Ag on the Zn site in orthorhombic TiAuZnGa [Pmmm] (1 of 8 replaced) was studied in r2SCAN meta-GGA, where its density of states within about 0.4 eV of the Fermi level equals 0.587 states/eV per atom. Within DFT (PBEsol), Ta on the vanadium site (next to 8 Mo and 6 V) in orthorhombic VMo [Pmmn] (12.5% Ta-doped) is found to have a density of states within about 0.4 eV of the Fermi level of 0.848 states/eV per atom.